Calculations on a (001)-oriented surface of LaRhSi (P213) (6.3 Å film) with r²SCAN yield a density of states within about 0.2 eV of the Fermi level of 0.582 states/eV per atom. Calculations on the (001) surface of LaRh4Sn6 (I-42m) (4.8 Å film) with r2SCAN+SOC yield a density of states within about 0.2 eV of the Fermi level of 0.439 states/eV per atom. With DFT-LDA, we obtain for a neutral hafnium-site vacancy (VHf) (next to 3 Se and 3 Te) in a sheet of Hf2TiSe4Te2 (27-atom cell, from the pure elements) (remark: doubtful: it includes the strain energy of another functional's geometry) a formation energy of 5.1 eV. Calculations on sodium substituting for lanthanum (Na_{La}) in tetragonal LaVO4 (1 in 6) with r²SCAN yield a substitution energy of 10.9 eV. Calculations on lithium substituting for iridium (LiIr) in A15 Nb3Ir (1 in 8) with HSE yield a density of states within about 0.4 eV of the Fermi level of 0.539 states/eV per atom. With HSE, we obtain for La2CrAl3 (P63/mmc) a net magnetic moment of 0.6 μB per atom. Calculations on strontium substituting for cesium (SrCs) in Cs2ThBr5I (I4mm) (1 in 8) with r²SCAN (remark: doubtful: the result may have an error that comes from the set-up or the analysis) yield a mean distance from the doped site to its 12 nearest neighbours of 3.815 Å. With r²SCAN, we obtain for a (110)-oriented surface of Sc3CuO (Cmcm) (6.3 Å film) a work function of 3.0 eV. Calculations on an isolated sheet of Cu2Sb2S5 (C2/m) (1 layer) with r2SCAN+D3(BJ)-ATM+SOC yield a density of states within about 0.2 eV of the Fermi level of 0.535 states/eV per atom. Calculations on a film with its surfaces parallel to the (101) planes of AuCu8 (about 10 Å thick ({311} on the underlying cubic axes), with Mn for the outermost Cu) with r²SCAN yield a work function of 3.7 eV. With MS-B86bl, we obtain for a (101)-oriented surface of La3ZnIn2 (P4/mmm) (10.8 Å film) a work function of 2.9 eV. Calculations on La3SnO3 (P-1) with r²SCAN yield a lattice constant a of 3.976 Å, a lattice constant b of 7.507 Å and a lattice constant c of 11.23 Å. Calculations on titanium substituting for platinum (TiPt) (next to 2 Cu and 10 Pt) in Pt7Cu (Fm-3m) (1 in 28) with HISS yield a density of states within about 0.4 eV of the Fermi level of 0.651 states/eV per atom. With HSE, we obtain for a neutral niobium-on-titanium antisite defect (NbTi) (site 1 of 3) in ZrTi3NbN5 (R3m) (40-atom cell, from the pure elements) (remark: doubtful: it includes the strain energy of another functional's geometry) a formation energy of 1.3 eV. Calculations on a neutral Ti interstitial in HfTi4Se8Te2 (P-3m1) (45-atom cell, from the pure elements) with HSE06+D3(BJ) (remark: doubtful: it includes the strain energy of another functional's geometry) yield a formation energy of -1.3 eV. Calculations on vanadium substituting for molybdenum (site 2 of 2) in K2Mo3As3 (P-6m2) (1 in 12) with r²SCAN yield a lattice constant a of 10.21 Å, a lattice constant c of 4.433 Å, a mean distance from the doped site to its 10 nearest neighbours of 2.707 Å and a change in volume per atom of -0.032 %. With HISS, we obtain for ZrS (P4/nmm) a density of states within about 0.4 eV of the Fermi level of 0.471 states/eV per atom. With rMS-RPBEl, we obtain for a (100)-oriented surface of Mo2RuNi (I4/mmm) (3.8 Å film) (remark: doubtful) a density of states within about 0.2 eV of the Fermi level of 0.997 states/eV per atom. Calculations on a neutral tungsten-on-rhodium antisite defect (WRh) (next to 12 Rh) in WRh7 (Fm-3m) (32-atom cell) with WC yield a density of states within about 0.4 eV of the Fermi level of 1.028 states/eV per atom. Calculations on a (010)-oriented surface of ZrInSb2 (Amm2) (7.9 Å film) with HSE (remark: doubtful: it includes the strain energy of another functional's geometry) yield a surface energy of 0.9 J/m². Calculations on a neutral magnesium-site vacancy (VMg) (site 1 of 2) in Mg3Pb4Se7 (C2/m) (42-atom cell) with r²SCAN yield a mean outward shift of the defect site's first shell of neighbours of 0.213 Å and a largest shift of a host atom of 0.258 Å. Calculations on a (001)-oriented surface of Gd2ZrO5 (Cmcm) (5.4 Å film) with HSE yield a theoretical band gap of 3.5 eV. With GGA-PBEsol, we obtain for Ag substituting for Ge in pyrite-type GeN2 (Pa-3) (1 in 16) a net spin moment of the cell of 1 μB and a largest spin moment on one atom of 0.284 μB. With GGA-PBEsol, we obtain for CuGaOS (P21/c) a volume of 17 Å³ per atom.